First-principles data

formula & space group & case & theory & remark & result \\
\hline
the aqueous cleavage of the Si-O bond of SiH-O at a corner of the cage Si4O6, whose other corners bear H (a cluster model of hydrogen silsesquioxane) by HF & - & 3 further explicit waters, etchant at 1 mol/L, associative path & LC-ωPBE-D3(BJ)/SMD//B3LYP-D4 & this method missed its lab check & largest free energy barrier at 25 °C measured from the reactants or any preceding minimum 39.9 kJ mol⁻¹; log₁₀(k_TST/s⁻¹) per bond (25 °C, [etchant] = 1 M) 5.8 \\
CH3CH2CH3 surface species on tetragonal MoSi2(110) with Mo and Si in the outermost layer & - & - & rev-vdW-DF2 & this method missed its lab check on binding energies & adsorption Gibbs free energy ΔG_ads(T, p) at T = 200 °C and p = 10 Pa, harmonic approximation 0.60 eV; adsorption Gibbs free energy ΔG_ads(T, p) at T = 300 °C and p = 10 Pa, harmonic approximation 0.81 eV; adsorption Gibbs free energy ΔG_ads(T, p) at T = 400 °C and p = 10 Pa, harmonic approximation 1.03 eV \\
SrCu2Sb2 (strontium copper antimonide) & P4/nmm & r2SCAN structure & HSE06 + Boltzmann transport with a constant mean free path & the same calculation in r2SCAN missed its lab check; so anisotropic that a polycrystal's value can lie far from the mean & ordinary RH (B ∥ a, B → 0, 295 K) 6.75 ×10⁻¹⁰ m³/C; ordinary weak-field Hall coefficient at 295 K with the field along the c axis (negative for electron-like carriers) 2.85 ×10⁻¹⁰ m³/C; directional mean of the ordinary Hall coefficient for ωcτ ≪ 1 at 295 K (RH < 0 for electrons) 5.45 ×10⁻¹⁰ m³/C \\
CH3O adsorbed on N/Ti-terminated TiN(100) & - & - & r²SCAN+rVV10//rev-vdW-DF2 & the same calculation in rev-vdW-DF2 missed its lab check & energy of formation from CH4(g), H2O(g) and H2(g) -0.11 eV \\
clean amorphous InGaZnO4 surface & - & reaction SiH2Cl2 → SiH2Cl* + Cl* (dissociative adsorption), 1.16 nm² cell & rev-vdW-DF2//r²SCAN+rVV10 & not checked against measurements; one patch of a glass that a learned potential made & relative energy of the product (non-interacting reactants taken as zero) -2.28 eV; reaction energy (from the separated reactants to the product, at the best site found) -2.56 eV \\
decomposition of chemisorbed or physisorbed OSiO to surface-bound SiO and O on Al/Sc-terminated Al3Sc(111) & - & - & harmonic transition-state theory on rev-vdW-DF2 & this method missed its lab check on barriers & log10 kf(200 °C) in s⁻¹ 10.0; log10 kf(300 °C) in s⁻¹ 10.4; log10 kf(400 °C) in s⁻¹ 10.7; log10 of the site-normalized backward rate constant in s⁻¹ at unit coverages, 300 °C 8.6 \\
amorphous SiO2 surface bearing 4.1 OH groups per nm² & - & reaction [C4H10O3P]* + Ru(tmm)(CO)3 → [C4H10O3P]Ru(tmm)(CO)2* + CO (Ru(tmm)(CO)3 = tricarbonyl(trimethylenemethane)ruthenium) at a full inhibitor layer of butylphosphonic acid (bound by BuPO3H2 + OH* → PC4H10O3* + H2O; 3.4 per nm²), 1.45 nm² cell & ωB97M-V//r²SCAN+rVV10 & not checked against measurements; an unconfirmed saddle; one patch of a glass that a learned potential made; the slab has a lower form & ΔETS (vs. separated reactants) 0.90 eV; energy barrier with respect to the adsorbed state 1.73 eV \\
Si adsorbed on free-standing single-layer h-BN & - & - & rev-vdW-DF2 & not checked against measurements & formation energy when neutral (from diamond-structure Si) 3.88 eV \\
electron-attachment-induced fragmentation of vapor-phase GaF(OH)2 into Ga(OH)2⁻ and neutral F & - & - & r²SCAN-D4//ωB97X-D3(BJ) & not checked against measurements & thermodynamic threshold energy at 0 K 3.30 eV \\
Zn_3 cluster on the clean AlN(10-10) surface & - & lowest form found, unreacted with the surface & DFT (PBEsol) & the same calculation in r2SCAN+rVV10 missed its lab check; the flat form isn't level & energy per atom to break the cluster up completely into isolated adatoms on the surface 0.05 eV; reaction energy for cluster(N) → cluster(N−1) + isolated adatom, all adsorbed 0.16 eV; E_form per atom (vs. bulk metal) 0.56 eV; Eb = (E_slab + n E_atom − E_cluster/slab)/n 1.02 eV \\
amorphous InGaO_x (In/Ga = 1/1) & - & O atom (bonded to 3 Ga at 1.86 to 1.97 Å), defect-free, quenched sample 2 & r²SCAN with semicore states & such values missed their lab check; a learned potential made the glass & ¹⁷O quadrupole coupling C_Q (eQV_zz/h) 4.95 MHz \\
gas-phase dissociative ionization e⁻ + SiEt2Cl → SiEt2⁺ + Cl + 2 e⁻ & - & - & r²SCAN-D4//ωB97X-D3(BJ) & not checked against measurements & thermodynamic threshold energy at 0 K 11.35 eV \\